the Rh(acac)(CO)₂* → Rh(CO)₂* + acac* step on Rh(111) with 6.4 CH₃ per 100 Å² preadsorbed (1.57 nm² cell, acac: acetylacetonate) was studied in harmonic transition-state theory on r²SCAN+rVV10//rev-vdW-DF2 (remark: the same calculation in rev-vdW-DF2 missed its lab check on clean surfaces' barriers; DFT didn't follow the whole path; the slab's lower magnetic state isn't used; may be too fast, as any rise to the separated fragments isn't counted), where its lg(k_fwd/s⁻¹) at 200 °C equals -16.1, its lg(k_fwd/s⁻¹) at 300 °C equals -11.3 and its lg(k_fwd/s⁻¹) at 400 °C equals -8.0.
Within r²SCAN + T-matrix and Boltzmann transport, Al in an interstitial position (Alᵢ) in cubic GaSb (defect charge +1, conc. 1E20 cm-3, temp. 300 K, relaxation-time approx., w/o free-carrier scattering) (remark: this method missed its lab check on dopants that give free carriers; the defect's scattering is probably a little low) is found to have a frequency below which phonons contribute 50% of κL of 1.0 THz and a phonon MFP Λ at κ_cum/κL = 50% of 540 nm.
Within r²SCAN+rVV10, a single H adatom on Ir(100) is found to have a distance to the closest Ir atom at the transition state for the easiest surface hop of 1.62 Å, a vertical distance above the clean surface's outermost atom at the saddle of the minimum-barrier hop of 1.47 Å, a Bader charge at the transition state of the lowest-barrier hop of -0.08 e and an abs(μ_spin) on the adatom (Hirshfeld, easiest-hop saddle) of 0.00 μB.
Within HSE06-D3(BJ)//r²SCAN+rVV10, the reaction O-H* + PCl3 → O-PCl2* + HCl (first ligand exchange) on hydroxylated m-HfO₂(1̄11) with 2.3 terminal and 2.3 bridging OH per nm² (computational cell spanning 1.31 nm^2) is found to have a computed energy gap of the unreacted thin slab including surface states of 5.93 eV, a vacuum-referenced highest occupied level of the unreacted slab of -7.75 eV, an E_LUMO − E_vac of the slab before reaction of -1.82 eV, a computed thin-slab band gap including surface states after the reaction and removal of any gaseous product of 5.45 eV, a highest occupied level of the slab relative to the vacuum level after the reaction and removal of any gaseous product of -7.57 eV and a slab LUMO energy relative to vacuum after the reaction step (any gaseous product removed) of -2.12 eV.